gaseous CHF2CHF2⁻, doublet, in loosely held pieces, anion of: 1,1,2,2-tetrafluoroethane; ωB97X-D3(BJ) (remark: the ion is at best metastable); least positive Hirshfeld charge on one F atom: -0.66 e; most positive Hirshfeld charge on one F atom: -0.12 e; lowest Hirshfeld spin population on one F atom: 0.00; highest Hirshfeld spin population on one F atom: 0.11
gaseous CHF2CN⁻, doublet, much stretched, anion of: difluoroacetonitrile; ωB97X-D3(BJ) (remark: the ion is at best metastable); least positive Hirshfeld charge on one F atom: -0.56 e; most positive Hirshfeld charge on one F atom: -0.11 e; Hirshfeld charge on the N atom: -0.34 e; lowest Hirshfeld spin population on one F atom: 0.06; highest Hirshfeld spin population on one F atom: 0.20; Hirshfeld spin population on the N atom: 0.24
gaseous 1-C4F8⁻, doublet, anion of: octafluoro-1-butene; ωB97X-D3(BJ); least positive Hirshfeld charge on one F atom: -0.16 e; most positive Hirshfeld charge on one F atom: -0.09 e; least positive Hirshfeld charge on one C atom: -0.21 e; most positive Hirshfeld charge on one C atom: 0.17 e; lowest Hirshfeld spin population on one F atom: 0.00; highest Hirshfeld spin population on one F atom: 0.08
gaseous c-C4H2F6, name: 1,1,2,2,3,3-hexafluorocyclobutane; ωB97X-D3(BJ); least positive Hirshfeld charge on one F atom: -0.07 e; most positive Hirshfeld charge on one F atom: -0.06 e; least positive Hirshfeld charge on one C atom that bears no H: 0.11 e; most positive Hirshfeld charge on one C atom that bears no H: 0.12 e; Hirshfeld charge on the CH2 group: 0.06 e
gaseous c-C5F8⁻, doublet, anion of: octafluorocyclopentene; ωB97X-D3(BJ); least positive Hirshfeld charge on one F atom: -0.14 e; most positive Hirshfeld charge on one F atom: -0.09 e; least positive Hirshfeld charge on one C atom: -0.14 e; most positive Hirshfeld charge on one C atom: 0.09 e; lowest Hirshfeld spin population on one F atom: 0.00; highest Hirshfeld spin population on one F atom: 0.07
gaseous CH2FCH2F⁻, doublet, in loosely held pieces, anion of: 1,2-difluoroethane; ωB97X-D3(BJ) (remark: the ion is at best metastable); least positive Hirshfeld charge on one F atom: -0.74 e; most positive Hirshfeld charge on one F atom: -0.18 e; lowest Hirshfeld spin population on one F atom: 0.00; highest Hirshfeld spin population on one F atom: 0.02
gaseous S2F10, name: disulfur decafluoride; ωB97X-D3(BJ); least positive Hirshfeld charge on one F atom: -0.10 e; most positive Hirshfeld charge on one F atom: -0.09 e; Hirshfeld charge on each S atom: 0.49 e
gaseous C5F12⁺, doublet, cation of: perfluoropentane; ωB97X-D3(BJ); least positive Hirshfeld charge on one F atom: -0.03 e; most positive Hirshfeld charge on one F atom: 0.03 e; least positive Hirshfeld charge on one C atom: 0.18 e; most positive Hirshfeld charge on one C atom: 0.26 e; lowest Hirshfeld spin population on one F atom: 0.01; highest Hirshfeld spin population on one F atom: 0.08
gaseous CHF2CHF, name: 1,2,2-trifluoroethyl radical; ωB97X-D3(BJ); least positive Hirshfeld charge on one F atom: -0.11 e; most positive Hirshfeld charge on one F atom: -0.06 e; least positive Hirshfeld charge on one CH group: 0.09 e; most positive Hirshfeld charge on one CH group: 0.17 e; lowest Hirshfeld spin population on one F atom: 0.01; highest Hirshfeld spin population on one F atom: 0.13
gaseous C2F5Cl⁻, doublet, much stretched, anion of: chloropentafluoroethane; ωB97X-D3(BJ); least positive Hirshfeld charge on one F atom: -0.13 e; most positive Hirshfeld charge on one F atom: -0.09 e; least positive Hirshfeld charge on one C atom: 0.00 e; most positive Hirshfeld charge on one C atom: 0.16 e; Hirshfeld charge on the Cl atom: -0.64 e; lowest Hirshfeld spin population on one F atom: 0.00
gaseous C2HF5⁻, doublet, much stretched, anion of: pentafluoroethane; ωB97X-D3(BJ) (remark: the ion is at best metastable); least positive Hirshfeld charge on one F atom: -0.59 e; most positive Hirshfeld charge on one F atom: -0.10 e; lowest Hirshfeld spin population on one F atom: 0.01; highest Hirshfeld spin population on one F atom: 0.23
gaseous CF3COF⁻, doublet, anion of: trifluoroacetyl fluoride; ωB97X-D3(BJ); least positive Hirshfeld charge on one F atom: -0.23 e; most positive Hirshfeld charge on one F atom: -0.12 e; least positive Hirshfeld charge on one C atom: -0.10 e; most positive Hirshfeld charge on one C atom: 0.14 e; Hirshfeld charge on the O atom: -0.42 e; lowest Hirshfeld spin population on one F atom: 0.00
gaseous CF3CH=CHF, name: (E)-1,3,3,3-tetrafluoropropene; ωB97X-D3(BJ); least positive Hirshfeld charge on one F atom: -0.09 e; most positive Hirshfeld charge on one F atom: -0.06 e; least positive Hirshfeld charge on one CH group: -0.04 e; most positive Hirshfeld charge on one CH group: 0.13 e; Hirshfeld charge on the C atom that bears no H: 0.21 e
gaseous CF3COF, name: trifluoroacetyl fluoride; ωB97X-D3(BJ); least positive Hirshfeld charge on one F atom: -0.07 e; most positive Hirshfeld charge on one F atom: -0.05 e; least positive Hirshfeld charge on one C atom: 0.21 e; most positive Hirshfeld charge on one C atom: 0.22 e; Hirshfeld charge on the O atom: -0.19 e
gaseous CF2CFCF2, name: pentafluoroallyl radical; ωB97X-D3(BJ); least positive Hirshfeld charge on one F atom: -0.05 e; most positive Hirshfeld charge on one F atom: -0.04 e; least positive Hirshfeld charge on one C atom: -0.02 e; most positive Hirshfeld charge on one C atom: 0.12 e; lowest Hirshfeld spin population on one F atom: -0.02; highest Hirshfeld spin population on one F atom: 0.07
gaseous 2-C4F8⁻, doublet, anion of: (E)-octafluoro-2-butene; ωB97X-D3(BJ) (remark: the ion is twisted about the double bond); least positive Hirshfeld charge on one F atom: -0.15 e; most positive Hirshfeld charge on one F atom: -0.10 e; least positive Hirshfeld charge on one C atom: -0.15 e; most positive Hirshfeld charge on one C atom: 0.16 e; lowest Hirshfeld spin population on one F atom: 0.01; highest Hirshfeld spin population on one F atom: 0.08